First-principles data

At the r²SCAN level, Sc<sub>4</sub>Nd<sub>3</sub>CaTe<sub>8</sub> (R3m) shows a redness a* less yellowness b* of 16.